Simulation summary

WC predicts that a sheet of FePTe$_{3}$ (in-plane uniaxial ε = +4%, ⊥ shortest lattice translation) (remark: doubtful) has a workfunction of 4.7 eV.
DFT (PBE) gives AlGaMn$_{2}$Sn$_{2}$ [P4mm] (ferromagnetic) an average DOS within approximately ±0.4 eV of the Fermi level of 0.558 states/eV per atom, a degree of spin polarisation around E$_{F}$ of -0.66 % and a largest atomic spin magnetic moment of 2.407 μB.
DFT-LDA gives As$_{2}$F$_{2}$SbV [P$\bar{6}$m2] (-4.5% biaxial strain parallel to (0001), zero out-of-plane strain) an average DOS within approximately ±0.2 eV of the Fermi level of 0.426 states/eV per atom.
DFT (PBEsol) gives wurtzite MgTe [P63mc] a shear modulus (VRH average) of 11.13 GPa, a Young's modulus E in the Hill approximation of 30.31 GPa, an elastic stiffness coefficient c$_{11}$ of 52.58 GPa, an elastic stiffness coefficient c$_{12}$ of 31.04 GPa and an elastic stiffness coefficient c$_{13}$ of 26.26 GPa.
DFT (PBE) predicts that Hf$_{2}$Si$_{8}$Ti$_{3}$Zr$_{3}$ [Pmm2] has a formation energy per atom of -0.5 eV atom⁻¹.
DFT (PBE) predicts that orthorhombic Ag$_{8}$Se$_{6}$Sn has a longest Ag–neighbour distance in the first coordination sphere of 3.487 Å.
DFT (PBE) predicts that O$_{4}$TiW [P2/c] has a volume of 11 Å3/atom.
DFT (r2SCAN) predicts that KScZr2O6 [Pmm2] has a CBM effective mass of 2.69 m0.